Calculated properties

Within r²SCAN+rVV10, cubic As1 La3 O1 (No. 221) is found to have a bulk modulus B of 85 GPa.
When Nb3Si (Pm-3n) is measured, the superconducting temperature is 19 K (A15, made by megabar implosion, very little A15 phase present). A15 Nb3Si (Pm-3n) was studied in isotropic Eliashberg theory in r²SCAN, where its superconducting T_c within the isotropic approximation to Eliashberg theory equals 25.1 K.